First-principles data

Task: estimate the HSE06 on r2SCAN geometries result for a Zn atom (bonded to 4 O; 3.49 Å from the defect) at an O vacancy (charge 0; the missing O was bonded to 2 Ga and 1 Zn; nearest metals Ga at 1.4 Å, Ga at 1.6 Å, Zn at 2.2 Å, Ga at 3.3 Å and In at 3.3 Å) in reduced-density amorphous InGaZnO₄ (ρ = 5.24 g cm⁻³) (remark: such values missed their lab check; a learned potential made the glass).
Answer: C_Q (e²qQ/h) of ⁶⁷Zn 28.7 MHz